[GGA-PBE] MoC (space group P4/nmm), at 10 GPa: density = 8.843 g/cm³, mean distance to the nearest neighbour = 2.155 Å, shortest distance from Mo to another atom = 2.155 Å; vs observed: MoC (phase not stated) at ambient pressure: density = 9.2 g/cm³
[GGA-PBE] zinc telluride (space group P63mc): density = 5.422 g/cm³, mean distance to the nearest neighbour = 2.676 Å, lattice constant a = 4.369 Å, lattice constant c = 28.60 Å, mean distance from the Te site to its 4 nearest neighbours = 2.677 Å; vs observed: ZnTe (zincblende, F-43m): density = 5.636 g/cm³
[GGA-PBEsol] Ru3O (space group P-31c): density = 10.95 g/cm³, mean distance to the nearest neighbour = 2.225 Å, lattice constant a = 4.630 Å, lattice constant c = 10.43 Å, mean distance from the Ru site to its 2 nearest neighbours = 2.228 Å
[r²SCAN] Cu1 In3 Ni2 (space group Cmmm): density = 8.339 g/cm³, mean distance to the nearest neighbour = 2.617 Å, lattice constant a = 5.340 Å, lattice constant b = 8.924 Å, lattice constant c = 4.391 Å, mean distance from the Cu site to its 10 nearest neighbours = 2.655 Å